Computed values

We ran r2SCAN on ZrNiRuGa (F-43m, no. 216) and found that its electron occupation of the 4d subshell per zirconium atom is 3.0, its occupied Zr 4d band center relative to the Fermi level is -3.05 eV, its electron occupation of the 3d subshell per nickel atom is 8.8, its occupied Ni 3d band center relative to the Fermi level is -2.56 eV, its electron occupation of the 4d subshell per ruthenium atom is 7.5 and its occupied Ru 4d band center relative to the Fermi level is -2.53 eV.
When BaYAuSi$_3$ (Fmmm, no. 69) is calculated with r2SCAN, the electron occupation of the 3p subshell per silicon atom is 3.3 and the occupied Si 3p band center relative to the Fermi level is -3.33 eV.
We ran r2SCAN on Na$_2$Cu(AsO$_4$)(CO$_3$) (P2$_1$/m, no. 11) and found that its electron occupation of the 3d subshell per copper atom is 9.0, its centroid of the occupied Cu 3d PDOS (E$_{VBM}$ = 0) is -2.91 eV, its electron occupation of the 2p subshell per carbon atom is 1.3, its centroid of the occupied C 2p PDOS (E$_{VBM}$ = 0) is -5.78 eV, its electron occupation of the 4s subshell per arsenic atom is 0.5 and its centroid of the occupied As 4s PDOS (E$_{VBM}$ = 0) is -8.48 eV.
We ran r²SCAN+rVV10 on C$_6$H$_{10}$GdN$_3$O$_{11}$P$_2$ (C2/c, no. 15) and found that its electron occupation of the 1s subshell per hydrogen atom is 0.6 and its centroid of the occupied H 1s PDOS (E$_{VBM}$ = 0) is -5.23 eV.
When Ti$_2$Au$_6$In (C2/m, no. 12) is calculated with r2SCAN, the electron occupation of the 3d subshell per titanium atom is 2.9, the occupied Ti 3d band center relative to the Fermi level is -2.21 eV, the electron occupation of the 5d subshell per gold atom is 9.6, the occupied Au 5d band center relative to the Fermi level is -5.23 eV, the electron occupation of the 5s subshell per indium atom is 1.3 and the occupied In 5s band center relative to the Fermi level is -6.81 eV.
We ran r²SCAN+rVV10 on K$_2$Cu$_2$TiTe$_4$ (C222, no. 21) and found that its electron occupation of the 5s subshell per tellurium atom is 1.8, its centroid of the occupied Te 5s PDOS (E$_{VBM}$ = 0) is -11.14 eV, its electron occupation of the 5p subshell per tellurium atom is 4.8 and its centroid of the occupied Te 5p PDOS (E$_{VBM}$ = 0) is -2.67 eV.
We ran r²SCAN+rVV10 on RbTl$_3$Cl$_4$ (Cmmm, no. 65) and found that its electron occupation of the 4p subshell per rubidium atom is 6.0, its centroid of the occupied Rb 4p PDOS (E$_{VBM}$ = 0) is -9.68 eV, its electron occupation of the 6s subshell per thallium atom is 1.9, its centroid of the occupied Tl 6s PDOS (E$_{VBM}$ = 0) is -3.57 eV, its electron occupation of the 6p subshell per thallium atom is 0.7 and its electron occupation of the 3p subshell per chlorine atom is 5.5.
We ran r2SCAN on ZrTi$_2$Sn (Cmcm, no. 63) and found that its electron occupation of the 4d subshell per zirconium atom is 3.1, its occupied Zr 4d band center relative to the Fermi level is -1.55 eV, its electron occupation of the 3d subshell per titanium atom is 2.9, its occupied Ti 3d band center relative to the Fermi level is -1.27 eV, its electron occupation of the 5s subshell per tin atom is 1.3 and its occupied Sn 5s band center relative to the Fermi level is -7.92 eV.
When Pb$_2$MnTeO$_6$ (Fm-3m, no. 225) is calculated with r²SCAN+U, the electron occupation of the 6s subshell per lead atom is 1.9, the centroid of the occupied Pb 6s PDOS (E$_{VBM}$ = 0) is -7.28 eV, the electron occupation of the 6p subshell per lead atom is 0.9, the centroid of the occupied Pb 6p PDOS (E$_{VBM}$ = 0) is -4.46 eV, the electron occupation of the 3d subshell per manganese atom is 5.1 and the centroid of the occupied Mn 3d PDOS (E$_{VBM}$ = 0) is -2.65 eV.
We ran r2SCAN on LaIrGe (P2$_1$3, no. 198) and found that its electron occupation of the 5d subshell per lanthanum atom is 2.0, its occupied La 5d band center relative to the Fermi level is -2.33 eV, its electron occupation of the 4f subshell per lanthanum atom is 0.2, its occupied La 4f band center relative to the Fermi level is -1.70 eV, its electron occupation of the 5d subshell per iridium atom is 8.1 and its occupied Ir 5d band center relative to the Fermi level is -2.68 eV.
We ran r2SCAN on ScAl3 (R-3m) and found that its electron occupation of the 3d subshell per scandium atom is 2.2, its occupied Sc 3d band center relative to the Fermi level is -2.11 eV, its electron occupation of the 3p subshell per aluminum atom is 2.2 and its occupied Al 3p band center relative to the Fermi level is -3.70 eV.
We ran r2SCAN on Ba$_2$Au$_4$GeSi$_3$ (P-4m2, no. 115) and found that its electron occupation of the 5p subshell per barium atom is 6.0, its occupied Ba 5p band center relative to the Fermi level is -13.23 eV, its electron occupation of the 5d subshell per gold atom is 9.6, its occupied Au 5d band center relative to the Fermi level is -5.15 eV, its electron occupation of the 4s subshell per germanium atom is 1.7 and its occupied Ge 4s band center relative to the Fermi level is -8.27 eV.
When LaAg2GaSn (P4/nmm) is calculated with r2SCAN, the electron occupation of the 4s subshell per gallium atom is 1.3, the occupied Ga 4s band center relative to the Fermi level is -6.34 eV, the electron occupation of the 4p subshell per gallium atom is 2.3, the occupied Ga 4p band center relative to the Fermi level is -2.64 eV, the electron occupation of the 5s subshell per tin atom is 1.5 and the occupied Sn 5s band center relative to the Fermi level is -7.62 eV.
We ran r2SCAN on MnNiAl$_2$ (P4/mmm, no. 123) and found that its electron occupation of the 3d subshell per manganese atom is 5.9, its occupied Mn 3d band center relative to the Fermi level is -2.37 eV, its electron occupation of the 3d subshell per nickel atom is 9.0, its occupied Ni 3d band center relative to the Fermi level is -2.49 eV, its electron occupation of the 3p subshell per aluminum atom is 2.4 and its occupied Al 3p band center relative to the Fermi level is -4.22 eV.
We ran r²SCAN+rVV10 on Rb3SmDy2S6 (C2/m) and found that its electron occupation of the 4p subshell per rubidium atom is 6.0, its centroid of the occupied Rb 4p PDOS (E$_{VBM}$ = 0) is -10.10 eV, its electron occupation of the 5d subshell per samarium atom is 1.8, its electron occupation of the 5d subshell per dysprosium atom is 1.8, its electron occupation of the 3p subshell per sulfur atom is 4.9 and its centroid of the occupied S 3p PDOS (E$_{VBM}$ = 0) is -1.39 eV.
When BaCaMgP$_2$ (Cmc2$_1$, no. 36) is calculated with r²SCAN+rVV10, the electron occupation of the 5p subshell per barium atom is 6.0, the centroid of the occupied Ba 5p PDOS (E$_{VBM}$ = 0) is -13.16 eV, the electron occupation of the 3p subshell per phosphorus atom is 5.0 and the centroid of the occupied P 3p PDOS (E$_{VBM}$ = 0) is -1.56 eV.
We ran r2SCAN on Ta$_2$Cr$_3$Al (R-3m, no. 166) and found that its electron occupation of the 5d subshell per tantalum atom is 4.0, its occupied Ta 5d band center relative to the Fermi level is -2.03 eV, its electron occupation of the 3d subshell per chromium atom is 5.2, its occupied Cr 3d band center relative to the Fermi level is -1.82 eV, its electron occupation of the 3p subshell per aluminum atom is 2.3 and its occupied Al 3p band center relative to the Fermi level is -3.25 eV.
When RaCeCl$_4$ (C2/c, no. 15) is calculated with r²SCAN+U, the electron occupation of the 5d subshell per cerium atom is 1.5, the centroid of the occupied Ce 5d PDOS (E$_{VBM}$ = 0) is -4.17 eV, the electron occupation of the 4f subshell per cerium atom is 1.4, the centroid of the occupied Ce 4f PDOS (E$_{VBM}$ = 0) is -0.98 eV, the electron occupation of the 3p subshell per chlorine atom is 5.6 and the centroid of the occupied Cl 3p PDOS (E$_{VBM}$ = 0) is -6.08 eV.
We ran r2SCAN on NiAgSn2 (P-3m1) and found that its electron occupation of the 3d subshell per nickel atom is 8.9, its occupied Ni 3d band center relative to the Fermi level is -1.95 eV, its electron occupation of the 4d subshell per silver atom is 9.8, its occupied Ag 4d band center relative to the Fermi level is -5.20 eV, its electron occupation of the 5s subshell per tin atom is 1.6 and its occupied Sn 5s band center relative to the Fermi level is -7.33 eV.
When Hg$_3$SbI$_3$ (Pm, no. 6) is calculated with r²SCAN+rVV10, the electron occupation of the 5p subshell per iodine atom is 5.5 and the centroid of the occupied I 5p PDOS (E$_{VBM}$ = 0) is -1.95 eV.
We ran r2SCAN on WIrPt (Imm2, no. 44) and found that its electron occupation of the 5d subshell per tungsten atom is 4.9, its occupied W 5d band center relative to the Fermi level is -3.36 eV, its electron occupation of the 5d subshell per iridium atom is 7.9, its occupied Ir 5d band center relative to the Fermi level is -3.36 eV, its electron occupation of the 5d subshell per platinum atom is 8.8 and its occupied Pt 5d band center relative to the Fermi level is -4.20 eV.
We ran r2SCAN on Np$_4$PuS$_{10}$ (I4/m, no. 87) and found that its electron occupation of the 3p subshell per sulfur atom is 4.4 and its centroid of the occupied S 3p PDOS (E$_{VBM}$ = 0) is -2.42 eV.
We ran r2SCAN on La$_2$Pd$_9$Ag (P4/mmm, no. 123) and found that its electron occupation of the 4d subshell per silver atom is 9.8 and its occupied Ag 4d band center relative to the Fermi level is -4.19 eV.
When Ta$_2$Cu$_3$Ge (P6$_3$/mmc, no. 194) is calculated with r2SCAN, the electron occupation of the 4p subshell per germanium atom is 3.3 and the occupied Ge 4p band center relative to the Fermi level is -4.22 eV.
When YScAu$_2$Sn$_2$ (Pm, no. 6) is calculated with r2SCAN, the electron occupation of the 5s subshell per tin atom is 1.5, the centroid of the occupied Sn 5s PDOS (E$_{VBM}$ = 0) is -7.78 eV, the electron occupation of the 5p subshell per tin atom is 3.2 and the centroid of the occupied Sn 5p PDOS (E$_{VBM}$ = 0) is -2.76 eV.
We ran r2SCAN on Ag$_2$S$_2$O$_7$ (P-1, no. 2) and found that its electron occupation of the 4d subshell per silver atom is 9.9, its centroid of the occupied Ag 4d PDOS (E$_{VBM}$ = 0) is -0.91 eV, its electron occupation of the 3p subshell per sulfur atom is 1.1, its centroid of the occupied S 3p PDOS (E$_{VBM}$ = 0) is -6.79 eV, its electron occupation of the 2p subshell per oxygen atom is 4.7 and its centroid of the occupied O 2p PDOS (E$_{VBM}$ = 0) is -4.02 eV.
When BaYb(CN$_2$)Cl$_2$ (Cm, no. 8) is calculated with r2SCAN, the electron occupation of the 2p subshell per carbon atom is 1.9, the centroid of the occupied C 2p PDOS (E$_{VBM}$ = 0) is -8.04 eV, the electron occupation of the 2p subshell per nitrogen atom is 4.0, the centroid of the occupied N 2p PDOS (E$_{VBM}$ = 0) is -6.24 eV, the electron occupation of the 3p subshell per chlorine atom is 5.6 and the centroid of the occupied Cl 3p PDOS (E$_{VBM}$ = 0) is -6.10 eV.
When KGeBrF$_2$ (P2$_1$/m, no. 11) is calculated with r²SCAN+rVV10, the electron occupation of the 4p subshell per bromine atom is 5.5, the centroid of the occupied Br 4p PDOS (E$_{VBM}$ = 0) is -1.51 eV, the electron occupation of the 2p subshell per fluorine atom is 5.6 and the centroid of the occupied F 2p PDOS (E$_{VBM}$ = 0) is -4.07 eV.
When B4PoO8 (C2/c) is calculated with r2SCAN, the electron occupation of the 2p subshell per boron atom is 1.1, the centroid of the occupied B 2p PDOS (E$_{VBM}$ = 0) is -5.99 eV, the electron occupation of the 6p subshell per polonium atom is 1.7, the centroid of the occupied Po 6p PDOS (E$_{VBM}$ = 0) is -4.41 eV, the electron occupation of the 2p subshell per oxygen atom is 4.9 and the centroid of the occupied O 2p PDOS (E$_{VBM}$ = 0) is -3.47 eV.
When Fr2HgF4 (I4/mmm) is calculated with r2SCAN, the electron occupation of the 5d subshell per mercury atom is 9.9, the centroid of the occupied Hg 5d PDOS (E$_{VBM}$ = 0) is -4.18 eV, the electron occupation of the 2p subshell per fluorine atom is 5.8 and the centroid of the occupied F 2p PDOS (E$_{VBM}$ = 0) is -2.24 eV.
When Ac6NpO12 (R-3) is calculated with r²SCAN+U, the electron occupation of the 6d subshell per actinium atom is 1.1, the centroid of the occupied Ac 6d PDOS (E$_{VBM}$ = 0) is -1.75 eV, the electron occupation of the 5f subshell per actinium atom is 0.4, the centroid of the occupied Ac 5f PDOS (E$_{VBM}$ = 0) is -1.14 eV, the electron occupation of the 6d subshell per neptunium atom is 1.6 and the centroid of the occupied Np 6d PDOS (E$_{VBM}$ = 0) is -3.03 eV.
We ran r2SCAN on MnPtCu$_2$ (P4/mmm, no. 123) and found that its electron occupation of the 3d subshell per manganese atom is 5.5, its occupied Mn 3d band center relative to the Fermi level is -3.48 eV, its electron occupation of the 5d subshell per platinum atom is 9.2, its occupied Pt 5d band center relative to the Fermi level is -3.78 eV, its electron occupation of the 3d subshell per copper atom is 9.7 and its occupied Cu 3d band center relative to the Fermi level is -3.17 eV.